Computed values

NiCo2Si3 (P4/mmm); GGA-PBEsol; density: 6.833 g/cm³; mean distance to the nearest neighbour: 2.388 Å; lattice constant a: 2.780 Å; lattice constant c: 8.199 Å; mean distance from the Ni site to its 14 nearest neighbours: 2.569 Å
trigonal Al4Te2SeS (P3m1, trigonal); PBE+D3 (remark: doubtful: it includes the strain energy of another functional's geometry); formation energy: -0.53 eV/atom